## InCuSeS (#24)
r²SCAN results
magnetic moment: 0.00 μB per atom